DD-r2SCANH with spin-orbit coupling gives Sr2As2O2Se3 in C2 an Eg^dir − Eg (DD-r2SCANH) of 0.68 eV. DD-r2SCANH predicts that orthorhombic NaLiSi3O7 in C2221, No. 20 has an Eg^dir − Eg (DD-r2SCANH) of 0.05 eV. DD-r2SCANH gives tetragonal NaAlSiS4 in I-4, No. 82 an Eg^dir − Eg (DD-r2SCANH) of 0.09 eV. DD-r2SCANH with spin-orbit coupling gives rhombohedral thallium hexafluorophosphate (TlPF6) in R-3m, No. 166 an Eg^dir − Eg (DD-r2SCANH) of 0.10 eV.